gas-phase reaction SiBr2(CH3)2 → SiBr(CH3)2 + Br by RPBE//PBE0-D3(BJ) (remark: not checked against measurements) => molar reaction enthalpy at 298 K 357.7 kJ/mol
the gas-phase reaction HfCpCl3 + SiH(NH2)3 → HfHCl3 + Si(NH2)3(cyclo[CHCHCHCHCH]), second reactant: a molecular model of a hydride on nitride; surface modeled: silicon nitride by r²SCAN-D4//ωB97X-D3(BJ) (remark: not checked against measurements) => ΔH of reaction at 298 K 184.7 kJ/mol
gas-phase silylation reaction Zn(C$_2$H$_5$)$_2$ + SiH$_4$ → Zn(C$_2$H$_5$)(SiH$_3$) + C$_2$H$_6$ by PBE0-D3(BJ)//ωB97X-D3(BJ) (remark: not checked against measurements) => ΔH of reaction at 298 K -55.9 kJ/mol
gas-phase reaction HF + cyclo[OSiH2OSiH2OSiH2] → HOSiH2OSiH2OSiH2F, second reactant: a molecular model of a siloxane ring of three Si; surface modeled: silica by PBE0-D3(BJ)//ωB97X-D3(BJ) (remark: not checked against measurements) => ΔH of reaction at 298 K -55.7 kJ/mol
gas-phase reaction Co(MeCp)(C2H4)2 + H2 → CoH(C2H4)2 + MeCpH by CCSD(T)//PBE0-D3(BJ) (remark: not checked against measurements; a ground state's spin is unsure; a large T1 diagnostic) => enthalpy change of the reaction at 298 K 232.9 kJ/mol
gas-phase reaction Nb(CH3)3Cl2 → Nb(CH3)Cl2 + C2H6 by optB88-vdW//PBE0-D3(BJ) (remark: not checked against measurements) => molar reaction enthalpy at 298 K 112.8 kJ/mol
gas-phase reaction GaMe2(nPr) → GaHMe2 + propene by PBE0-D3(BJ) (remark: not checked against measurements) => enthalpy change of the reaction at 298 K 112.2 kJ/mol, reaction entropy at a temperature of 298 K and a pressure of 1 bar 156 J/(mol K)
gas-phase reaction cyclo[C(CH(CH3)2)CH2CH2CH(CH3)CH2CH] → cyclo[C(CH(CH3)2)CH2CH2CH(CH3)CHCH] + H by r²SCAN-D4//PBE0-D3(BJ) (remark: not checked against measurements) => molar reaction enthalpy at 298 K 320.8 kJ/mol
gas-phase reaction InBr3 + HF → InFBr2 + HBr by r²SCAN-D4//PBE0-D3(BJ) (remark: not checked against measurements) => enthalpy change of the reaction at 298 K 67.2 kJ/mol
gas-phase reaction Te(OiPr)2 → Te(OH)(OiPr) + propene by CCSD(T)//PBE0-D3(BJ) (remark: not checked against measurements) => enthalpy change of the reaction at 298 K 69.7 kJ/mol
the gas-phase reaction CH2CHCHO → CH2CH + HCO by ωB97M(2)//PBE0-D3(BJ) (remark: not checked against measurements) => molar reaction enthalpy at 298 K 406.9 kJ/mol
gas-phase reaction SiI4 → SiI2 + I2 by r²SCAN+rVV10//PBE0-D3(BJ) (remark: not checked against measurements) => molar reaction enthalpy at 298 K 285.6 kJ/mol
gas-phase reaction HfBr4 + NH3 → HfBr3(NH2) + HBr by r²SCAN-D4//PBE0-D3(BJ) (remark: not checked against measurements) => enthalpy change of the reaction at 298 K 74.2 kJ/mol
gas-phase reaction InMe3 + H2O → InMe2(OH) + CH4 by ωB97M(2)//PBE0-D3(BJ) (remark: not checked against measurements) => enthalpy change of the reaction at 298 K -73.2 kJ/mol
gas-phase reaction ZrCl$_4$ + HI → ZrCl$_3$I + HCl by PBE0-D3(BJ)//ωB97X-D3(BJ) (remark: the same calculation in ωB97M-V missed its lab check on transition metals' reaction enthalpies) => ΔH of reaction at 298 K 10.7 kJ/mol
gas-phase reaction cyclo[CH(CH3)CH2CH2CH2CH2] → cyclo[CH(CH3)CH2CH2CHCH] + H2 by r²SCAN+rVV10//PBE0-D3(BJ) (remark: not checked against measurements) => molar reaction enthalpy at 298 K 117.6 kJ/mol
gas-phase reaction MoCl5 + Si(OCH3)(OSiH3)3 → Mo(CH3O)Cl4 + SiCl(OSiH3)3, second reactant: a molecular model of a methoxy group; surface modeled: silica by PBE0-D3(BJ)//ωB97X-D3(BJ) (remark: not checked against measurements) => ΔH of reaction at 298 K -24.1 kJ/mol
the gas-phase oxidative addition Ru(PhEt) + Si2H6 → Ru(PhEt)(SiH3)2, PhEt: ethylbenzene by ωB97M-V//ωB97X-D3(BJ) (ωB97X-V for some structures) (remark: this method missed its lab check on transition metals' reaction enthalpies; a species has a lower, rearranged form; the bond is only partly broken in the product; a species is a high-lying triplet, not what would really form) => ΔH of reaction at 298 K -167.3 kJ/mol, reaction Gibbs free energy (T = 100 °C, p = 1 bar) -105.6 kJ/mol, reaction Gibbs free energy (T = 200 °C, p = 1 bar) -88.5 kJ/mol, reaction Gibbs free energy (T = 300 °C, p = 1 bar) -71.4 kJ/mol, reaction Gibbs free energy (T = 400 °C, p = 1 bar) -54.4 kJ/mol
insertion reaction NiCl$_2$ + SiH$_2$ → Ni(SiH$_2$Cl)Cl in the gas phase by PW6B95-D3(BJ)//ωB97X-D3(BJ) (remark: the same calculation in ωB97M-V missed its lab check on transition metals' reaction enthalpies; a species has a lower, rearranged form; the bond is only partly broken in the product) => ΔH of reaction at 298 K -226.5 kJ/mol
gas-phase silylation Cu(iPr-amd) + SiH4 → Cu(SiH3) + HiPr-amd, HiPr-amd: N,N'-diisopropylacetamidine, iPr-amd: N,N'-diisopropylacetamidinate by r²SCAN-D4//ωB97X-D3(BJ) (remark: not checked against measurements) => ΔH of reaction at 298 K -11.1 kJ/mol
gas-phase reaction Ni(CH$_2$CHCH$_2$)$_2$ + CH$_3$OH → Ni(CH$_2$CHCH$_2$)(CH$_3$O) + CH$_3$CHCH$_2$ by ωB97M-V//ωB97X-D3(BJ) (remark: this method missed its lab check on transition metals' reaction enthalpies) => ΔH of reaction at 298 K 65.9 kJ/mol, reaction Gibbs free energy (T = 100 °C, p = 1 bar) 51.4 kJ/mol, reaction Gibbs free energy (T = 200 °C, p = 1 bar) 48.3 kJ/mol, reaction Gibbs free energy (T = 300 °C, p = 1 bar) 45.5 kJ/mol, reaction Gibbs free energy (T = 400 °C, p = 1 bar) 42.8 kJ/mol
gas-phase protolysis CoCp2 + HI → CoCpI + CpH by ωB97M-V//ωB97X-D3(BJ) (remark: this method missed its lab check on transition metals' reaction enthalpies) => ΔH of reaction at 298 K -25.3 kJ/mol, reaction Gibbs free energy (T = 100 °C, p = 1 bar) -44.7 kJ/mol, reaction Gibbs free energy (T = 200 °C, p = 1 bar) -49.4 kJ/mol, reaction Gibbs free energy (T = 300 °C, p = 1 bar) -53.7 kJ/mol, reaction Gibbs free energy (T = 400 °C, p = 1 bar) -57.9 kJ/mol
gas-phase reaction Pt(CH3)3Cp → Pt(CH3)2Cp + CH3 by ωB97M(2)//PBE0-D3(BJ) (remark: not checked against measurements) => molar reaction enthalpy at 298 K 230.4 kJ/mol
homogeneous gas reaction in which RhCl(PF₃) oxidatively adds SiH₄ to afford RhH(SiH₃)Cl(PF₃) by r²SCAN-D4//ωB97X-D3(BJ) (remark: the same calculation in ωB97M-V missed its lab check on transition metals' reaction enthalpies) => ΔH of reaction at 298 K -210.7 kJ/mol
gas-phase reaction SiCl3OH → SiCl3O + H by CCSD(T)//PBE0-D3(BJ) (remark: not checked against measurements) => molar reaction enthalpy at 298 K 517.2 kJ/mol
gas-phase oxidative addition Mo(CH2CHCH2)Cp(CO) + CH3OH → MoH(CH2CHCH2)(CH3O)Cp(CO) by PBE0-D3(BJ)//ωB97X-D3(BJ) (remark: the same calculation in ωB97M-V missed its lab check on transition metals' reaction enthalpies) => ΔH of reaction at 298 K -48.0 kJ/mol
gas-phase silylation reaction NbCl$_5$ + Si$_2$H$_6$ → Nb(SiH$_3$)Cl$_4$ + SiH$_3$Cl by PW6B95-D3(BJ)//ωB97X-D3(BJ) (remark: not checked against measurements) => ΔH of reaction at 298 K 4.0 kJ/mol
the gas-phase reaction SiH2Br2 → SiBr2 + H2 by rev-vdW-DF2//PBE0-D3(BJ) (remark: not checked against measurements) => molar reaction enthalpy at 298 K 114.3 kJ/mol
gas-phase reaction GaCl2(StBu) → GaCl2(SH) + Me2C=CH2 by ωB97M-V//PBE0-D3(BJ) (remark: not checked against measurements) => enthalpy change of the reaction at 298 K 75.9 kJ/mol, G(products) − G(reactants) at 298 K and 1 bar 19 kJ/mol, G(products) − G(reactants) at 500 K and 1 bar -21 kJ/mol, G(products) − G(reactants) at 700 K and 1 bar -61 kJ/mol
gas-phase reaction H2O + SiH(OSiH3)3 → H2 + Si(OH)(OSiH3)3, second reactant: a molecular model of a hydride; surface modeled: silica by PBE0-D3(BJ)//ωB97X-D3(BJ) (remark: not checked against measurements) => ΔH of reaction at 298 K -99.7 kJ/mol
gas-phase silylation reaction In(CH$_3$)$_3$ + Si$_2$H$_6$ → In(SiH$_3$)(CH$_3$)$_2$ + SiH$_3$CH$_3$ by PW6B95-D3(BJ)//ωB97X-D3(BJ) (remark: not checked against measurements) => ΔH of reaction at 298 K -46.3 kJ/mol
gas-phase reaction In(OiPr) → In(OH) + propene by ωB97M(2)//PBE0-D3(BJ) (remark: not checked against measurements) => enthalpy change of the reaction at 298 K 59.5 kJ/mol